Simulation summary

compound; space group; functional; result
Ca3Pu2TaN6; C2/m; r2SCAN; "nearest neighbours (Ta–N) 2.16 Å; nearest neighbours (Pu–N) 2.37 Å; nearest neighbours (Ca–N) 2.44 Å"
Ti6CN; P-31c; r2SCAN; "nearest neighbours (Ti–N) 2.07 Å; nearest neighbours (Ti–C) 2.10 Å"
Rb3PaPo4; Cmmm; r2SCAN+rVV10; "nearest neighbours (Pa–Po) 3.01 Å; nearest neighbours (Rb–Po) 3.59 Å"
Y3BiTe2; Immm; r2SCAN+rVV10; "nearest neighbours (Y–Te) 3.09 Å; nearest neighbours (Y–Bi) 3.10 Å"
Ba3Pd2In; P21/c; r2SCAN; "nearest neighbours (Pd–In) 2.72 Å; nearest neighbours (Ba–Pd) 3.07 Å"
Ba2Au5Sb3; Ibam; r2SCAN+rVV10; "nearest neighbours (Au–Sb) 2.67 Å; nearest neighbours (Ba–Au) 3.56 Å"
ErHBrCl; P3̄m1; r2SCAN+rVV10; "nearest neighbours (Er–H) 2.14 Å; nearest neighbours (Er–Cl) 2.75 Å; nearest neighbours (H–Br) 2.86 Å"
MnCoRhSb; F4̄3m; r2SCAN; "nearest neighbours (Co–Sb) 2.67 Å; nearest neighbours (Mn–Co) 2.67 Å; nearest neighbours (Mn–Rh) 2.67 Å"
C₁₀H₉ClN₄OS; P1̄; r2SCAN+rVV10; nearest neighbours (C–Cl) 1.74 Å
Ti₂RhIr; Cmcm; r2SCAN; "nearest neighbours (Ti–Ir) 2.54 Å; nearest neighbours (Ti–Rh) 2.61 Å"
AgVICl₆; P1; r2SCAN+rVV10; "nearest neighbours (V–Cl) 2.12 Å; nearest neighbours (I–Cl) 2.49 Å; nearest neighbours (Ag–Cl) 2.58 Å"
BaCu₂Al₃; Cmcm; r2SCAN; "nearest neighbours (Cu–Al) 2.51 Å; nearest neighbours (Ba–Al) 3.40 Å"